Calculated properties

r²SCAN+rVV10 shifted to the HSE06 gap run on C20H24Cl2N8Ru (space group I4, #79) finished: onset of direct absorption at 1 per μm = 2.82 eV, calculated onset above band gap = 0.00 eV, onset of direct absorption at 10 per μm = 2.85 eV, direct absorption at 589 nm = 0.00 per μm, efficiency of an ideal solar cell 0.5 μm thick by direct absorption = 6.8 %
r²SCAN shifted to the HSE06 gap run on Li2AgNbS4 (space group Pmn2_1, #31) finished: onset of direct absorption at 1 per μm = 2.94 eV, calculated onset above band gap = 0.12 eV, onset of direct absorption at 10 per μm = 2.99 eV, direct absorption at 589 nm = 0.00 per μm, efficiency of an ideal solar cell 0.5 μm thick by direct absorption = 5.2 %
r²SCAN shifted to the HSE06 gap run on PuB4O8 (space group C2/c, #15) finished: onset of direct absorption at 1 per μm = 3.04 eV, calculated onset above band gap = 0.06 eV, onset of direct absorption at 10 per μm = 3.45 eV, direct absorption at 589 nm = 0.00 per μm, efficiency of an ideal solar cell 0.5 μm thick by direct absorption = 4.1 %
r²SCAN shifted to the HSE06 gap run on Cs3Bi2F9 (space group P321, #150) finished: onset of direct absorption at 1 per μm = 5.95 eV, calculated onset above band gap = 0.11 eV, onset of direct absorption at 10 per μm = 6.01 eV, direct absorption at 589 nm = 0.00 per μm, efficiency of an ideal solar cell 0.5 μm thick by direct absorption = 0.0 %
r²SCAN shifted to the HSE06 gap run on CsCaAlF6 (space group Imma, #74) finished: onset of direct absorption at 1 per μm = 9.30 eV, calculated onset above band gap = 0.16 eV, onset of direct absorption at 10 per μm = 10.29 eV, direct absorption at 589 nm = 0.00 per μm, efficiency of an ideal solar cell 0.5 μm thick by direct absorption = 0.0 %
r²SCAN+rVV10 shifted to the HSE06 gap run on SrGa2Cl8 (space group P2/c) finished: onset of direct absorption at 1 per μm = 5.80 eV, calculated onset above band gap = 0.10 eV, onset of direct absorption at 10 per μm = 6.48 eV, direct absorption at 589 nm = 0.00 per μm, efficiency of an ideal solar cell 0.5 μm thick by direct absorption = 0.0 %
r²SCAN+rVV10 shifted to the HSE06 gap run on C9H6FeO8 (space group P-1, #2) finished: onset of direct absorption at 1 per μm = 3.69 eV, calculated onset above band gap = 0.03 eV, onset of direct absorption at 10 per μm = 4.73 eV, direct absorption at 589 nm = 0.00 per μm, efficiency of an ideal solar cell 0.5 μm thick by direct absorption = 0.5 %
r²SCAN+rVV10 shifted to the HSE06 gap run on C31H34Co3O6P3 (space group P1, #1) finished: onset of direct absorption at 1 per μm = 3.20 eV, calculated onset above band gap = 0.00 eV, onset of direct absorption at 10 per μm = 3.20 eV, direct absorption at 589 nm = 0.00 per μm, efficiency of an ideal solar cell 0.5 μm thick by direct absorption = 1.1 %
r²SCAN+rVV10 shifted to the HSE06 gap run on BaAcO2Br (space group I4mm) finished: onset of direct absorption at 1 per μm = 4.48 eV, calculated onset above band gap = 0.25 eV, onset of direct absorption at 10 per μm = 5.44 eV, direct absorption at 589 nm = 0.00 per μm, efficiency of an ideal solar cell 0.5 μm thick by direct absorption = 0.0 %
r²SCAN+rVV10 shifted to the HSE06 gap run on MgMoTeO6 (space group P21212) finished: onset of direct absorption at 1 per μm = 4.29 eV, calculated onset above band gap = 0.10 eV, onset of direct absorption at 10 per μm = 4.39 eV, direct absorption at 589 nm = 0.00 per μm, efficiency of an ideal solar cell 0.5 μm thick by direct absorption = 0.0 %
r²SCAN+U shifted to the HSE06 gap run on SrCa2CoF8 (space group P2/m, #10) finished: onset of direct absorption at 1 per μm = 6.72 eV, calculated onset above band gap = 0.86 eV, onset of direct absorption at 10 per μm = 7.47 eV, direct absorption at 589 nm = 0.00 per μm, efficiency of an ideal solar cell 0.5 μm thick by direct absorption = 0.0 %
r²SCAN shifted to the HSE06 gap run on Ba3La3Ti4NbO18 (space group R3m, #160) finished: onset of direct absorption at 1 per μm = 4.12 eV, calculated onset above band gap = 0.12 eV, onset of direct absorption at 10 per μm = 4.58 eV, direct absorption at 589 nm = 0.00 per μm, efficiency of an ideal solar cell 0.5 μm thick by direct absorption = 0.0 %
r²SCAN shifted to the HSE06 gap run on RbCdAsO4 (space group P21/m) finished: onset of direct absorption at 1 per μm = 4.75 eV, calculated onset above band gap = 0.42 eV, onset of direct absorption at 10 per μm = 5.46 eV, direct absorption at 589 nm = 0.00 per μm, efficiency of an ideal solar cell 0.5 μm thick by direct absorption = 0.0 %
r²SCAN shifted to the HSE06 gap run on Ga(SeH)Se (space group Pna21) finished: onset of direct absorption at 1 per μm = 2.87 eV, calculated onset above band gap = 0.08 eV, onset of direct absorption at 10 per μm = 3.50 eV, direct absorption at 589 nm = 0.00 per μm, efficiency of an ideal solar cell 0.5 μm thick by direct absorption = 6.0 %
r²SCAN shifted to the HSE06 gap run on RbSrScF6 (space group Imma, #74) finished: onset of direct absorption at 1 per μm = 8.52 eV, calculated onset above band gap = 0.19 eV, onset of direct absorption at 10 per μm = 9.24 eV, direct absorption at 589 nm = 0.00 per μm, efficiency of an ideal solar cell 0.5 μm thick by direct absorption = 0.0 %
r²SCAN shifted to the HSE06 gap run on Ba5Nb3O3F20 (space group P63/m) finished: onset of direct absorption at 1 per μm = 3.11 eV, calculated onset above band gap = 0.15 eV, onset of direct absorption at 10 per μm = 5.10 eV, direct absorption at 589 nm = 0.00 per μm, efficiency of an ideal solar cell 0.5 μm thick by direct absorption = 2.0 %